DFT results

## the Cu adatom on Al-terminated θ-CuAl2(110), top atoms shifted to the lowest form found in the cut's own cell
r²SCAN results
remark: this method missed its lab check on pure metals' adatoms
activation energy for migration along [1-11]: 0.67 eV
sum of formation and migration energies for diffusion along [1-11], stoichiometric composition at 300 °C: 1.15 eV
migration energy E_m for motion across [1-11]: 0.74 eV
total activation energy of diffusion (E_form + E_mig), direction perpendicular to [1-11], stoichiometric crystal at 300 °C: 1.22 eV
transition-state energy above the lowest-lying metastable state on the migration path across [1-11]: 0.67 eV

## clean (110)-oriented molybdenum surface, one impact of a neutral 15 eV Ar atom, incident along the normal, on a line that passes 0.87 Å from Mo at the top and 0.84 Å from Mo 2.1 Å below the top, slab at 0 K
r2SCAN molecular dynamics results
remark: one trajectory, not a mean
d_max(Ar) below the top atom of the target (negative above it): -1.24 Å
minimum over time of the distance from the projectile to the nearest Mo atom: 1.72 Å
maximum recoil energy of any Mo target atom: 5.72 eV